DFT (r2SCAN) predicts that the (010) surface of orthorhombic Ga4ZrSc (space group No. 44) (13.1 Å thick film) has an avg. NN distance r_NN of 2.615 Å, a separation of the film's two opposite outermost atomic planes of 12.58 Å and a minimum interatomic distance of 2.469 Å.
DFT (r2SCAN) gives the (100) surface of tetragonal Si7C (space group No. 121) (5.2 Å thick film) an avg. NN distance r_NN of 2.081 Å, a separation of the film's two opposite outermost atomic planes of 3.819 Å and a minimum interatomic distance of 1.928 Å.
DFT (r2SCAN) predicts that the (110) surface of Mg2NbPd3 (space group P4/mmm) (6.2 Å film) has an avg. NN distance r_NN of 2.697 Å, a separation of the film's two opposite outermost atomic planes of 4.619 Å and a minimum interatomic distance of 2.658 Å.
DFT (PBEsol) gives the (100) surface of tetragonal BiSrLi (space group No. 129) (9.6 Å thick film) an avg. NN distance r_NN of 2.951 Å, a separation of the film's two opposite outermost atomic planes of 7.274 Å and a minimum interatomic distance of 2.733 Å.